## tetragonal Ca$_{6}$AuAg [I4/mmm, no. 139]
GGA-PBEsol results
lowest optical phonon frequency at Γ (imaginary shown as negative): 47.02 cm^-1